First-principles data

YIrGe (Pnma), neutral Ge vacancy, 24-atom cell by r2SCAN+SOC → DOS within ~0.4 eV of E_F 0.467 states/eV per atom
CoIr₂Mo (Amm2) by HSE12s → DOS within ~0.4 eV of E_F 0.424 states/eV per atom, degree of spin polarisation around E_F 11.39 %, largest local magnetic moment (spin contribution) 2.365 μB
Pt₄SSe₄Te₃ (Cm), neutral vacancy on the Pt sublattice (next to 5 Se and 1 Te), cell size N_atoms = 24 by BEEF-vdW → DOS within ~0.4 eV of E_F 0.362 states/eV per atom
Ti₄N (Cmmm), neutral vacancy on the Ti sublattice (15-fold site), cell size N_atoms = 30 by r2SCAN meta-GGA → DOS within ~0.4 eV of E_F 0.923 states/eV per atom